Calculated properties

Within hybrid DFT (HSE06), a (10$\bar{1}$1)-oriented surface of Zr$_2$Sc$_3$N$_4$ in No. 166 (film thickness 5.5 Å) is found to have a work function φ of 3.52 eV.